Computed values

According to MACE-MPA-0+D3(BJ) (machine-learned potential), orthorhombic In3Al2P3As2 [#44] has a volume of 24.4 Å³ per atom.

According to DFT (PBEsol), cubic LaCe3Ni4Bi4 [#215] has a density of 9.717 g/cm³, a mean distance to the nearest neighbour of 2.808 Å, a lattice constant a of 6.531 Å, a mean distance from La to its 4 nearest neighbours of 2.889 Å and a mean distance from Ce to its 4 nearest neighbours of 2.808 Å.

At the MACE-MPA-0 (machine-learned potential) level, a substitutional Zr impurity at the Ti site (Zr_Ti) in tetragonal TiMo2 [#139] (site fraction 1/9) shows a substitution energy of 0.41 eV.

According to SevenNet-0 (machine-learned potential), a neutral Ag vacancy in Rb5AgSb2 [R-3m] (32-atom cell, from the pure elements) has a formation energy of 0.81 eV.

According to DFT (PBEsol), a neutral Ir-on-Ni antisite in RuIr6Ni [P4/mmm] (32-atom cell, from the pure elements) has a formation energy of -0.20 eV.

According to DD-RSH-CAM, a substitutional B impurity at the Al site (B_Al) (site 2 of 3) in rhombohedral InAl5N4As2 [#146] (site fraction 1/10) has a theoretical widest gap near the Fermi level of 1.380 eV and a theoretical gap between filled and empty levels of 1.380 eV.

At the TM level, a substitutional Hf impurity at the Ca site (Hf_Ca) (site 1 of 3) in monoclinic Ca6Si2O [#14] (site fraction 1/24) (remark: doubtful: the moment doesn't fit the electron count, so bands are partly filled on this k-mesh) shows a net spin moment of the cell of 0.972 μB and a largest spin moment on one atom of 0.252 μB.

According to hybrid DFT (HSE06), a neutral Se monovacancy (V_Se) (site 2 of 3) in monoclinic La3PSe2 [#12] (36 atoms per supercell, pure elements as reference) (remark: doubtful: it includes the strain energy of another functional's geometry) has a formation energy of 4.75 eV.

At the optB88-vdW level, cubic Ba3Ta4O12 [#229] shows a density of states within about 0.4 eV of the Fermi level of 0.166 states/eV per atom.

At the hybrid DFT (HSE06) level, the (100) surface plane of tetragonal Rb2NiCl5 [#107] (10.5 Å thick film) shows a mean distance to the nearest neighbour of 2.518 Å, a distance between the film's outermost nuclei of 10.11 Å and a shortest distance between two atoms of 2.196 Å.

At the DFT (r2SCAN) level, tetragonal HfTi2Al4 [#139] shows a volume of 16.9 Å³ per atom.

According to r2SCAN+rVV10, a substitutional Au impurity at the Si site (Au_Si) in zinc orthosilicate-V [#74] (site fraction 1/4) has a net spin moment of the cell of 1 μB and a largest spin moment on one atom of 0.281 μB.

At the DFT (PBEsol) level, a substitutional Ca impurity at the Sr site (Ca_Sr) (next to 7 Zn) in orthorhombic ordered SrMg0.25Zn0.75 [#25] (site fraction 1/16) shows a substitution energy of -0.04 eV.

At the DFT (LDA) level, a neutral Zn antisite on the Cd site (Zn_Cd) (next to 3 S and 1 Se) in orthorhombic Cd5ZnS4Se2 [#25] (24 atoms per supercell, pure elements as reference) (remark: doubtful: it includes the strain energy of another functional's geometry) shows a formation energy of -0.05 eV.

According to DFT (r2SCAN), a substitutional Se impurity at the Bi site (Se_Bi) in trigonal CsNa2Bi [#164] (site fraction 1/8) has a substitution energy of -1.30 eV.

According to DFT (r2SCAN), monoclinic CuHg2GaTe2S2 [#5] has a density of 6.710 g/cm³, a mean distance to the nearest neighbour of 2.457 Å, a lattice constant a of 13.47 Å, a lattice constant b of 5.929 Å, a lattice constant c of 5.857 Å and a β of the conventional cell of 115.4 °.

At the hybrid DFT (HSE06) level, the (001) surface plane of triclinic calcium carbonate [#2] (12.5 Å thick film) shows a mean distance to the nearest neighbour of 1.487 Å, a distance between the film's outermost nuclei of 10.58 Å and a shortest distance between two atoms of 1.270 Å.

According to DFT (PBEsol), neutral O at an interstitial site (O_i) in orthorhombic PtNi5Al6 [#47] (supercell of 24 atoms) has a density of states within about 0.4 eV of the Fermi level of 0.371 states/eV per atom.

According to SevenNet-0 (machine-learned potential), the (110) surface plane of tetragonal Fe5Co4Ni [#83] (8.8 Å thick film) has a surface energy of 2.11 J/m².

According to DFT (PBEsol), rhombohedral KInH [#166] has an elastic constant C44 of 9.19 GPa, a Poisson's ratio (Hill average) of 0.235, a longitudinal speed of sound in a polycrystal of 3.316 km/s, a transverse speed of sound in a polycrystal of 1.951 km/s and an elastic Debye temperature of 218.2 K.

According to r2SCAN+rVV10, a substitutional As impurity at the N site (As_N) in δ-tungsten mononitride [#187] (site fraction 1/18) (remark: doubtful) has a substitution energy of 3.40 eV.

According to r2SCAN-L, orthorhombic Ru2NiPtAl4 [#65] (remark: doubtful: it includes the strain energy of another functional's geometry) has an energy of mixing from RuPtAl2 and RuNiAl2 in the P4/mmm structure of -0.667 meV/atom.

At the hybrid DFT (HSE06) level, tetragonal Ti2NiAl [#139] shows a theoretical band gap of 0.00 eV.

At the DFT (r2SCAN) level, the (100) surface plane of orthorhombic Hf2Co2Zn [#71] (8.0 Å thick film) shows a work function of 4.37 eV.

At the DFT (r2SCAN) level, the (100) surface of Ag2CdGeS4 [I-42m] (8.4 Å film) shows a mean distance to the nearest neighbour of 2.307 Å, a distance between the film's outermost nuclei of 8.668 Å and a shortest distance between two atoms of 2.175 Å.

At the MGGAC level, orthorhombic CrAl [#62] (remark: doubtful: the gap is so narrow that the bands may be crossed or inverted) shows a theoretical smallest direct gap of 0.180 eV.

At the DFT (PBEsol) level, a neutral Au vacancy (4-fold site) in Sr2Au3CuGa4 [C222] (30-atom cell) shows a density of states within about 0.4 eV of the Fermi level of 0.451 states/eV per atom.

At the r2SCAN+SOC level, the (001) surface plane of tetragonal NbAu2 [#139] (18.1 Å thick film) shows a density of states within about 0.2 eV of the Fermi level of 0.691 states/eV per atom.

According to r2SCAN+SOC, a substitutional Cl impurity at the Te site (Cl_Te) in tetragonal ScPd5Te [#123] (site fraction 1/4) (remark: doubtful: it includes the strain energy of another functional's geometry) has a substitution energy of 0.97 eV.

According to HSEsol, orthorhombic Ca6AgGa5 [#65] has a theoretical band gap of 0.00 eV.

At the DFT (r2SCAN) level, a neutral Au monovacancy (V_Au) (next to 10 Au and 2 Bi) in cubic Au7Bi [#225] (supercell of 32 atoms) shows a density of states within about 0.4 eV of the Fermi level of 0.329 states/eV per atom.

According to DFT (LDA), a sheet of ZrTe2 [R-3m] (1 layer) (remark: doubtful: it includes the strain energy of another functional's geometry) has a formation energy of -0.79 eV per atom.